Simulation summary

PET-MAD-S 1.6 (machine-learned potential) gives AsGaInP in Pmm2 a ΔHf of -0.40 eV atom⁻¹.

r2SCAN gives the Ta-Ir-Rh-In compound TaIrRhIn in I-4m2 (cell parameters taken from ZrIrRhIn) a computed bandgap of 0.00 eV.

rigid-ion Morse (force field) gives the lithium nickel oxide Li2NiO2 in P-3m1 (remark: without LO-TO splitting) an ω_max(Γ) of 684 cm^-1.

PBEsol predicts that the Ag-Rh-Cu compound Ag2RhCu in P4mm has a Drude plasma frequency for light polarized in the basal plane of 5.679 eV, a c-axis unscreened plasma energy of 4.268 eV, a bulk resistivity × MFP, directional mean of 8.487 10⁻¹⁶ Ω m², a basal-plane ρλ of 7.013 10⁻¹⁶ Ω m², a ρ × λ parallel to the c axis of 14.65 10⁻¹⁶ Ω m² and a Voigt-Reuss-Hill Poisson ratio ν_VRH of 0.363.

OFR2 predicts that Na2CdSnS4 in I-4 has a cell volume per atom of 25.8 A^3/atom.

SevenNet-0 (machine-learned potential) gives the manganese iridium cobalt silicide MnIrCoSi in F-43m (12 GPa) a cell volume per atom of 12.0 A^3/atom.

PBE0 gives the lanthanum indium selenide LaInSe2 in P21 (remark: without LO-TO splitting) an ω_max(Γ) of 205 cm^-1.

In experiments on MgO (periclase, cubic, Fm-3m), the density is 3.6 g/cm³. r2SCAN gives h-magnesia in P63/mmc a lattice parameter a of 3.479 angstrom, a c lattice constant of 4.175 angstrom, a mass density of 3.059 g/cm^3, an average nearest-neighbor distance of 2.009 angstrom and a minimum Mg–neighbor distance d_min of 2.009 angstrom.

r2SCAN+D4 predicts that BaHLiO in P4/nmm has an average electron effective mass of 0.48 m_0.

MACE-MPA-0 (machine-learned potential) gives the Hf-Pd-Ni-Ga compound HfPdNiGa in F-43m an elastic modulus C11 of 148.1 GPa, an elastic modulus C12 of 153.3 GPa and an elastic modulus C44 of 28.32 GPa.

LAK gives the lanthanum aluminum tungsten oxide LaAlWO6 in P312 (remark: doubtful) a directional harmonic mean hole mass ⟨1/mh*⟩⁻¹ of 1.679 m_0.

r2SCAN gives the titanium niobium copper silicide TiNbCu2Si4 in P4mm a lattice parameter a of 3.564 angstrom, a c lattice constant of 8.677 angstrom, a mass density of 5.728 g/cm^3 and an average nearest-neighbor distance of 2.485 angstrom.